PET-OMAD-S (machine-learned potential) run on AuGeIn2Sr (space group I4mm) finished: elastic modulus C44 = 25.28 GPa, ν_H = 0.323, longitudinal wave speed c_L in a polycrystal = 3.325 km s⁻¹, transverse sound velocity v_t of the polycrystalline aggregate = 1.700 km s⁻¹, elastic-constant Debye temperature T_D = 196.6 K
MACE-MPA-0 (machine-learned potential) run on Ir3Ni4W (space group I4/mmm) finished: elastic modulus C44 = 151.5 GPa, ν_H = 0.318, longitudinal wave speed c_L in a polycrystal = 5.183 km s⁻¹, transverse sound velocity v_t of the polycrystalline aggregate = 2.678 km s⁻¹, elastic-constant Debye temperature T_D = 379.7 K
PET-OMat-S (machine-learned potential) run on Rh4Sc3Zn (space group R-3m) finished: elastic modulus C44 = 55.69 GPa, ν_H = 0.316, longitudinal wave speed c_L in a polycrystal = 5.248 km s⁻¹, transverse sound velocity v_t of the polycrystalline aggregate = 2.720 km s⁻¹, elastic-constant Debye temperature T_D = 359.8 K
PET-OMat-S (machine-learned potential) run on Al3Ni4Pd (space group P4/mmm) finished: elastic modulus C44 = 108.7 GPa, ν_H = 0.315, longitudinal wave speed c_L in a polycrystal = 6.023 km s⁻¹, transverse sound velocity v_t of the polycrystalline aggregate = 3.131 km s⁻¹, elastic-constant Debye temperature T_D = 452.5 K
PET-OMat-S (machine-learned potential) run on Fe5Ga (space group P4/mmm) finished: elastic modulus C44 = 92.17 GPa, ν_H = 0.295
PET-OMat-S (machine-learned potential) run on MoN2Ta (space group P-6m2) finished: elastic modulus C44 = 160.9 GPa, ν_H = 0.279, longitudinal wave speed c_L in a polycrystal = 7.062 km s⁻¹, transverse sound velocity v_t of the polycrystalline aggregate = 3.911 km s⁻¹, elastic-constant Debye temperature T_D = 591.3 K
EAM (force field) run on Ag2CuAl (space group P4/mmm), on the lattice of Ni2CuAl (remark: doubtful: it relaxed to a cell whose proportions differ from the given one's by over 8%) finished: elastic modulus C44 = 89.57 GPa, ν_H = 0.394, longitudinal wave speed c_L in a polycrystal = 5.444 km s⁻¹, transverse sound velocity v_t of the polycrystalline aggregate = 2.274 km s⁻¹, elastic-constant Debye temperature T_D = 330.3 K
SevenNet-0 (machine-learned potential) run on MgTaOs2 (space group P4/mmm) (remark: doubtful: it relaxed to a cell whose proportions differ from the given one's by over 8%) finished: elastic modulus C44 = 61.87 GPa, ν_H = 0.368, longitudinal wave speed c_L in a polycrystal = 4.071 km s⁻¹, transverse sound velocity v_t of the polycrystalline aggregate = 1.860 km s⁻¹, elastic-constant Debye temperature T_D = 245.0 K
EAM (force field) run on AuFePt6 (space group P4/mmm) finished: elastic modulus C44 = 73.30 GPa, ν_H = 0.394, longitudinal wave speed c_L in a polycrystal = 4.118 km s⁻¹, transverse sound velocity v_t of the polycrystalline aggregate = 1.721 km s⁻¹, elastic-constant Debye temperature T_D = 236.6 K
PET-MAD-S 1.6 (machine-learned potential) run on NbO5V (space group P4/nmm) finished: elastic modulus C44 = 41.59 GPa, ν_H = 0.252, longitudinal wave speed c_L in a polycrystal = 5.865 km s⁻¹, transverse sound velocity v_t of the polycrystalline aggregate = 3.376 km s⁻¹, elastic-constant Debye temperature T_D = 468.3 K
EAM (force field) run on Au6Co (space group R-3m) finished: elastic modulus C44 = 26.78 GPa, ν_H = 0.412
PET-OMat-S (machine-learned potential) run on PrAgAl3 (space group I4mm) finished: elastic modulus C44 = 50.66 GPa, ν_H = 0.270, longitudinal wave speed c_L in a polycrystal = 5.037 km s⁻¹, transverse sound velocity v_t of the polycrystalline aggregate = 2.826 km s⁻¹, elastic-constant Debye temperature T_D = 340.2 K